First-principles data

fcc Ir Σ7 (321)[1̄11] symmetrical tilt boundary containing W, substituting for Ir 2.0 Å from the boundary plane, one solute atom per 0.83 nm² by DFT-r2SCAN (remark: this method missed its lab check) -> ΔE_seg (bulk Ir substitutional reference, negative = exothermic segregation) 0.03 eV
the reaction HI* → H* + I* on Mo(110) precovered with 3.6 PF3 per nm², 1.12 nm² cell by harmonic transition-state theory on rev-vdW-DF2 (remark: this method missed its lab check on clean surfaces' barriers; any barrier to entering the layer is left out; the saddle is mainly another motion than the bond's breaking) -> log10 of the reactive sticking probability at 300 °C, assuming no blocking by the layer 0.0
B on Mo's site in amorphous MoN, mean over sites by PBEsol on r2SCAN geometries (remark: not checked against measurements; a learned potential made the glass; only 1 site gave a value; sites were chosen for an easy hop of the host's atom) -> attractive interaction energy with a neighbouring Mo vacancy (negative if repulsive) 0.72 eV
the aqueous oxidation of the Si-Si bond of Si(NH2)3-SiH3 (a cluster model of silicon-rich nitride) by HO2⁻, 3 further explicit waters, etchant at 1 mol/L, multistep oxidation by DLPNO-CCSD(T)/CBS//B3LYP-D4 plus ωB97M-V/SMD solvation (remark: this method missed its lab check) -> effective activation Gibbs energy at 25 °C (maximum rise above the lowest preceding minimum, reactants included) 40.3 kJ mol⁻¹, log₁₀(k_TST/s⁻¹) per bond (25 °C, [etchant] = 1 M) 5.7
amorphous InZnO_x (In/Zn = 1/5), Zn atom (bonded to 3 O; to 4 O without the defect; 1.87 Å from the defect) at an O vacancy holding one H (charge -1; as H on metal; the missing O was bonded to 1 In and 3 Zn; nearest metals Zn at 1.6 Å, Zn at 1.9 Å, In at 2.1 Å, Zn at 2.5 Å and Zn at 3.1 Å) by LAK on r2SCAN geometries (remark: such values missed their lab check; a learned potential made the glass; it may ionize in a larger cell; metals trap two of the electrons, and in HSE06 such forms are almost never as stable as charge +1; the sign means little, as η is near 1) -> nuclear quadrupole coupling constant C_Q of ⁶⁷Zn -25.3 MHz
a Ge vacancy near the interface of pseudomorphic Ge on Si(001), 0.7 Å into the Ge from interface 1, at a site bonded to 2 Ge + 2 Si by HISS (remark: one site in one model; shallow levels aren't counted) -> energetically favored charge state with EF at the VBM of germanium 0.00 e, stable charge q with the Fermi energy at the bottom of the Ge conduction band -2 e
amorphous Ga-Zn oxide (Ga:Zn = 2:1), H atom (neighbours Ga at 1.54 Å (which has 3 O); nearest O at 2.80 and 2.87 Å) at interstitial H (charge -1; as H on metal; nearest metals Ga at 1.5 Å, Ga at 3.3 Å, Zn at 3.3 Å, Ga at 3.3 Å and Ga at 3.4 Å) by DFT-r2SCAN (remark: such values missed their lab check, which had only other elements; a learned potential made the glass; usually not the lowest form at this charge; includes a lasting rearrangement of the glass) -> ²H C_Q 0.079 MHz, EFG asymmetry parameter η 0.03
gas-phase formation of Ir(OOH)(CO)₃ and HCl from IrCl(CO)₃ and H₂O₂ by protonolysis by transition-state theory with Eckart tunneling on r2SCAN-D4//ωB97X-D3(BJ) (remark: the same calculation in ωB97M-V missed its lab check on rates) -> log10(k∞/cm³ molecule⁻¹ s⁻¹) at 100 °C -21.2, log10(k∞/cm³ molecule⁻¹ s⁻¹) at 200 °C -19.8, log10(k∞/cm³ molecule⁻¹ s⁻¹) at 300 °C -19.0, log10(k∞/cm³ molecule⁻¹ s⁻¹) at 400 °C -18.3
Sb adatom on W(100) by r2SCAN+rVV10 (remark: the slab's magnetism may be an artefact) -> nearest-neighbour distance to W at the saddle point for the most facile hop 2.71 Å, zTS − z_top(clean) for the lowest-barrier hop 2.15 Å, q_Bader at the saddle point of the easiest hop -0.42 e, adatom local spin magnetic moment, magnitude, by Hirshfeld analysis at the saddle of the minimum-barrier hop 0.01 μ_B
an N dangling bond (backed by two Si) with added F near the interface of Si3N4 on the polar faces of GaN, 1.8 Å into the amorphous Si3N4 from interface 2, the N face, (000-1), of GaN against Si3N4 by DFT-r2SCAN (remark: one site in one model; one charge is only metastable; the glass itself may hold the carrier; a lower structure may be missing; the passivant doesn't stay bonded at the defect; the defect moves or rebonds away from this site; a nearby site is lower; a lower state of another sort isn't counted; the same calculation in HSE06 missed its lab check) -> 0/-1 trap level above the GaN valence band edge -0.29 eV
gaseous SnCl2(NMe2), name: dichloro(dimethylamido)tin by ωB97M-V//ωB97X-D3(BJ) (remark: not checked against measurements; the ion is at best metastable) -> adiabatic ionization potential 7.99 eV
O vacancy in the vicinity of the a-Al₂O₃/a-HfO₂ interface, 0.9 Å into the amorphous Al2O3 from interface 1 by DFT-HSE06 (remark: one site in one model; a metastable level; this method missed its lab check) -> E(+1/0) − EV, with EV of amorphous HfO₂ 3.37 eV
bare AlN(101̄0), reaction Ga(CH3)3(g) → Ga(CH3)2* + CH3* (dissociative adsorption; Ga(CH3)2 goes to the N atom and CH3 to the Al atom) at two top atoms that face each other across a trough (bare Al and bare N), 1.23 nm² cell by HSE06-D3(BJ)//r2SCAN+rVV10 (remark: r2SCAN+rVV10 missed its lab check on barriers; a higher saddle may lie on the way; the saddle covers only a later part of the step; the saddle covers only part of the step; the saddle may be that of another motion) -> reverse activation barrier Ea(rev) 0.55 eV
the reaction Ru(C6H6)(chd)* + O* → Ru(cyclo[CCHCHCHCHCH])(chd)* + OH* on Ru(0001) precovered with 7.5 O per nm², 1.59 nm² cell, chd: 1,3-cyclohexadiene by RPBE//rev-vdW-DF2 (remark: a lower path, on which other bonds change too, may exist; the clean surface's cell may differ in width) -> transition-state destabilization relative to the clean surface, both energies referenced to the gas (positive = less stable) 0.61 eV
SiH₂(OH)-GeH₃ + NH₄⁺/F⁻ (aqueous Si–Ge cleavage, SiGe cluster model), 3 further explicit waters, etchant at 1 mol/L, its parts already together, associative path by ωB97M-V/SMD//B3LYP-D4 (remark: this method missed its lab check; ωB97M-V's barriers for Ge and SiGe are far above those from measured etch rates) -> gas-phase electronic energy component of the Gibbs free energy of activation at 25 °C -23.9 kJ mol⁻¹, contribution of implicit solvation to the free energy of activation at 25 °C 2.7 kJ mol⁻¹, ΔZPE term of the free-energy barrier ΔG‡ at 25 °C 8.4 kJ mol⁻¹, thermal enthalpy term ΔH‡_therm of the Gibbs energy of activation at 25 °C 0.6 kJ mol⁻¹, entropic contribution (−TΔS‡) to the Gibbs free energy of activation at 25 °C 49.7 kJ mol⁻¹
amorphous multicomponent oxide with In, Ga and Zn cations in a mole ratio of 1:1:2, Zn atom (bonded to 5 O; 3.68 Å from the defect) at an O vacancy holding one H (charge +1; as H on metal; the missing O was bonded to 2 Ga and 1 Zn; nearest metals Ga at 1.8 Å, Zn at 2.2 Å, Ga at 2.9 Å, Zn at 3.1 Å and Zn at 3.2 Å) by DFT-r2SCAN (remark: such values missed their lab check; a learned potential made the glass; includes a lasting rearrangement of the glass) -> nuclear quadrupole coupling constant C_Q of ⁶⁷Zn 25.9 MHz, EFG asymmetry parameter η 0.68
clean Ge(111)-2×2 with adatoms, reaction BCl3(g) → BCl2* + Cl* (dissociative adsorption; BCl2 goes to the Ge rest atom and Cl to the Ge adatom) at an adatom and the nearest rest atom (bare Ge and bare Ge), 1.66 nm² cell by transition-state theory on r2SCAN+rVV10 (remark: this method missed its lab check on barriers) -> log10 of the rate constant in s⁻¹ from the adsorbed state at 300 °C 9.2, log10 of the rate constant in s⁻¹ from the adsorbed state at 400 °C 9.8, log10 of the rate constant in s⁻¹ from the adsorbed state at 500 °C 10.2
VSi₂ in P6₂22, C40 structure, in shear on (0001) along [01-10], other stresses relaxed by DFT-r2SCAN -> Cauchy shear stress τ under 21% shear deformation 24.6 GPa, Cauchy shear stress τ under 22.8% shear deformation 24.1 GPa, Cauchy shear stress τ under 24.5% shear deformation 20.4 GPa
α-AlF₃(011̄2) at its sixfold-coordinated site, reaction Al* + 3 F* + 3 HNMe2(g) → Al vacancy + Al(NMe2)3(g) + 3 HF(g) at a top Al atom (originally bonded to 6 F), 1.92 nm² cell by r2SCAN+rVV10 (remark: this method missed its lab check on which materials etch) -> overall energy of reaction per atom etched 8.94 eV
an As dangling bond (backed by one Al, one Ga and one In) with added NH2 near the interface of Al2O3 on As-terminated In0.5Ga0.5As(001), 0.8 Å into the In0.5Ga0.5As from interface 2, the lower As-terminated (001) face of In0.5Ga0.5As against Al2O3 by DFT-HSE06 (remark: one site in one model; the passivant also bonds to other atoms) -> total spin magnetization in charge state 0 0.00 μ_B
amorphous multicomponent oxide with In, Ga and Zn cations in a mole ratio of 3:1:2, O atom (neighbours Ga at 1.94 Å (which has 4 O), In at 2.22 Å (5 O), In at 2.22 Å (5 O), In at 2.30 Å (6 O); 1.67 Å from the defect) at an O vacancy (charge +2; the missing O was bonded to 2 In, 1 Ga and 1 Zn; nearest metals In at 2.0 Å, Ga at 2.1 Å, In at 2.6 Å, Zn at 2.8 Å and Zn at 3.2 Å), 1 eV broadening, energy scale calibrated to ZnO's measured peak by LAK with a full core hole on r2SCAN geometries (remark: not checked against measurements; a learned potential made the glass; includes a lasting rearrangement of the glass) -> σ_peak (O K-edge absorption, 1st of 2 peaks) 1.19 Mb, absolute height of the 2nd of 2 peaks in the oxygen K-edge absorption spectrum 0.69 Mb
zinc-blende GaP in F4̄3m, Sb_Ga, net spin 0 μB at charge 0 and 1 μB at charge -1 by DFT-HSE06 (remark: such barriers missed their lab check, and real ones can be far lower) -> classical activation energy for electron capture at charge 0, from the CC diagram 0.04 eV
Si(100)-(2×1), with one H on each dimer atom, reaction Si-H* + Sb(NMe2)3 → Si-Sb(NMe2)2* + HNMe2 (ligand exchange on a hydrogen-ended surface), 1.18 nm² cell by ωB97M-V//r2SCAN+rVV10 (remark: not checked against measurements) -> activation energy with respect to the adsorbed reactant 0.77 eV, ETS relative to separated reactants -0.01 eV, ΔE‡_rev (adsorbed products) 0.49 eV
IrF₆ on the Si-terminated IrSi(011) surface (axes b < a < c) with a precoverage of 7.6 I per nm², 1.57 nm² cell by optB88-vdW//rev-vdW-DF2 (remark: the same calculation in rev-vdW-DF2 missed its lab check on clean surfaces; the layer rearranges into a higher form than its reference, and a lower one may exist; it may split as it lands) -> weakening of adsorption relative to the clean surface (positive if weaker) 2.13 eV
reaction [Hf(OH)₄(H₂O)₂] + C₆H₉N₃O₂ ⇌ [Hf(C₆H₈N₃O₂)(OH)₃(H₂O)] + 2 H₂O in aqueous solution, ligand, in any protonation state: L-histidinate by PBE0-D3(BJ)/SMD//B3LYP-D4 with no outer waters (remark: not checked against measurements, and ωB97M-V/SMD's mean absolute error on binding constants is 9.3 log units) -> logarithm of the equilibrium constant (log_10 K) at 25 °C 6.7
reactant complex (RC) of the oxidative addition RhCl₃(g) + Cl₂(g) → RhCl₅(g), singlet by ωB97X-D3(BJ) (remark: a ground state's spin is unsure) -> S − S(separated reactants) at 298 K and 1 bar -129.7 J/(mol K)
ZnS in F4̄3m, N_S at the S core of the 30° Shockley partial dislocation, Burgers vector 1/6⟨112⟩, line along ⟨110⟩, glide plane (111), core structure: glide set, unreconstructed, one defect per 15.2 Å of line by HSE06 on r2SCAN geometries (remark: the same calculation in r2SCAN missed its lab check in Si; includes the potential of a charged line, which depends on the cell) -> binding energy to the dislocation (positive = attractive) at a Fermi level 1.42 eV above the VBM 0.67 eV, binding energy to the dislocation (positive = attractive) at a Fermi level 3.14 eV above the VBM -0.44 eV
baddeleyite-type HfO₂, Y_Hf–Mg_Hf center, in its lowest form at each charge by DFT-HSE06 (remark: not checked against measurements) -> min eig(Pij), elastic dipole tensor, q = -1, EF − E_VBM = 0 (positive for expansion) -0.3 eV, elastic dipole P_mid (intermediate eigenvalue, positive for outward expansion of the crystal), charge -1, EF = VBM 6.0 eV, largest principal value of the elastic dipole tensor in charge state -1 with the Fermi level at the VBM (positive for lattice expansion) 17.1 eV
corundum (Al₂O₃), Si_Al–Ge_Al center, in its lowest form at each charge by DFT-HSE06 (remark: the pair may not be bound; not checked against measurements) -> min eig(Pij), elastic dipole tensor, q = +2, EF − E_VBM = 0 (positive for expansion) -6.1 eV, elastic dipole P_mid (intermediate eigenvalue, positive for outward expansion of the crystal), charge +2, EF = VBM -6.0 eV, largest principal value of the elastic dipole tensor in charge state +2 with the Fermi level at the VBM (positive for lattice expansion) 10.4 eV
polar orthorhombic Pca21 phase of HfO₂ codoped with nitrogen on 3.12% and fluorine on 3.12% of the anion sites, stress-free, Hf32O60N2F2 cell, uniform polarization reversal through the tetragonal structure by HSE06 on r2SCAN+rVV10 geometries (remark: not checked against measurements; the tetragonal structure is distorted) -> energy barrier for polarization reversal 81.6 meV per formula unit
ZrAl₃ in I4/mmm, D023 structure by DFT-r2SCAN -> a 3.999 Å, lattice parameter c 17.208 Å
OH-terminated α-cristobalite SiO₂(101) with 4.9 single Si-OH groups per nm², band of the O-H stretch of hydrogen-bonded OH bonded to Si (one mode per cell) at the reacting site after the step O-Hf(OMe)3* → O-HfH(OMe)2* + H2C=O (earlier: Hf(OMe)4 monomer binds at O-H and loses OMe as MeOH), 1.6 nm² cell by DFT-PBEsol (remark: not checked against measurements; another conformer than in r2SCAN+rVV10; the product may have lower forms; rough, from few k-points) -> in-plane IR intensity per cell (x + y) 1600 km/mol